Calculations on Cl5 Ge1 Rb1 Sn1 [C2/c, no. 15] with r2SCAN+rVV10 yield a mean Bader effective charge Q_B of Rb of 0.88 e, a mean Bader effective charge Q_B of Sn of 1.35 e, a mean Bader effective charge Q_B of Ge of 1.17 e and a mean Bader effective charge Q_B of Cl of -0.68 e. With r2SCAN meta-GGA, we obtain for Ga2 Pd8 Se1 [C2/m, no. 12] a mean Bader effective charge Q_B of Pd of -0.16 e, a mean Bader effective charge Q_B of Ga of 0.69 e and a mean Bader effective charge Q_B of Se of -0.13 e. With r2SCAN meta-GGA, we obtain for La1 Rh3 Y2 [P-3m1, no. 164] a mean Bader effective charge Q_B of La of 1.30 e, a mean Bader effective charge Q_B of Y of 1.62 e and a mean Bader effective charge Q_B of Rh of -1.51 e. With r2SCAN+U, we obtain for Mo1 O2 [Pnma, no. 62] a mean Bader effective charge Q_B of Mo of 2.35 e and a mean Bader effective charge Q_B of O of -1.18 e. Calculations on ordered Cs0.5K0.5MgBi [P4mm, no. 99] with r2SCAN+rVV10 yield a mean Bader effective charge Q_B of Cs of 0.65 e, a mean Bader effective charge Q_B of K of 0.76 e, a mean Bader effective charge Q_B of Mg of 1.49 e and a mean Bader effective charge Q_B of Bi of -2.20 e. With r2SCAN meta-GGA, we obtain for Ca2 Ga1 Ni4 P3 [P-4m2, no. 115] a mean Bader effective charge Q_B of Ca of 1.38 e, a mean Bader effective charge Q_B of Ni of -0.15 e, a mean Bader effective charge Q_B of Ga of 0.26 e and a mean Bader effective charge Q_B of P of -0.81 e. Calculations on Cs3 F7 Hg2 [I4/mmm, no. 139] with r2SCAN meta-GGA yield a mean Bader effective charge Q_B of Cs of 0.92 e, a mean Bader effective charge Q_B of Hg of 1.30 e and a mean Bader effective charge Q_B of F of -0.76 e. With r2SCAN+U, we obtain for Co2 Fe3 O24 P6 W1 [R3, no. 146] a mean Bader effective charge Q_B of Co of 1.52 e, a mean Bader effective charge Q_B of Fe of 2.07 e, a mean Bader effective charge Q_B of W of 3.00 e, a mean Bader effective charge Q_B of P of 3.90 e and a mean Bader effective charge Q_B of O of -1.49 e. Calculations on ordered Cs1.5Rb0.5NpTe3 [C2/m, no. 12] with r2SCAN+rVV10 yield a mean Bader effective charge Q_B of Cs of 0.76 e, a mean Bader effective charge Q_B of Rb of 0.76 e, a mean Bader effective charge Q_B of Np of 1.73 e and a mean Bader effective charge Q_B of Te of -1.08 e. With r2SCAN meta-GGA, we obtain for Ir1 P1 Y2 [Amm2, no. 38] a mean Bader effective charge Q_B of Y of 1.71 e, a mean Bader effective charge Q_B of Ir of -1.85 e and a mean Bader effective charge Q_B of P of -1.58 e. With r2SCAN meta-GGA, we obtain for Sb5 Ti10 Zn1 [I422, no. 97] a mean Bader effective charge Q_B of Ti of 0.96 e, a mean Bader effective charge Q_B of Zn of -1.18 e and a mean Bader effective charge Q_B of Sb of -1.68 e. With r2SCAN meta-GGA, we obtain for AuBe [P213] a mean Bader effective charge Q_B of Au of -1.57 e and a mean Bader effective charge Q_B of Be of 1.57 e. With r2SCAN+rVV10, we obtain for ordered ZnSnAs1.5P0.5 [C2, no. 5] a mean Bader effective charge Q_B of Zn of 0.60 e, a mean Bader effective charge Q_B of Sn of 0.87 e, a mean Bader effective charge Q_B of As of -0.70 e and a mean Bader effective charge Q_B of P of -0.84 e. Calculations on C19H14O2S3 [P-1, no. 2] with r2SCAN+rVV10 yield a mean Bader effective charge Q_B of C of 0.04 e, a mean Bader effective charge Q_B of H of 0.07 e, a mean Bader effective charge Q_B of O of -1.15 e and a mean Bader effective charge Q_B of S of 0.21 e. With r2SCAN meta-GGA, we obtain for Cu6Ag [I4/mmm] a mean Bader effective charge Q_B of Cu of 0.01 e and a mean Bader effective charge Q_B of Ag of -0.09 e. With r2SCAN meta-GGA, we obtain for B1 Ta4 Te5 [C2/m, no. 12] a mean Bader effective charge Q_B of Ta of 1.33 e, a mean Bader effective charge Q_B of B of -1.86 e and a mean Bader effective charge Q_B of Te of -0.69 e.